When In4Te2SeS in R3m (biaxially strained by +0.75% in the (0001) plane) is calculated with r2SCAN+D3(BJ), the calculated VBM–CBM gap is 0.50 eV. We ran PBEsol on NaTaO3 in Fd-3m and found that its calculated VBM–CBM gap is 2.75 eV. When NaTaO3 (phase not stated) is measured, the band gap is 4.0 eV (powder, NiO-loaded photocatalyst). We ran optB88-vdW on Ga6AsBi5 in R3 (cell parameters taken from Ga6AsSb5) and found that its calculated VBM–CBM gap is 0.00 eV. When TiRhAuSn in F-43m (on the lattice of TiRhCuSn) is calculated with HSE06, the calculated VBM–CBM gap is 0.00 eV.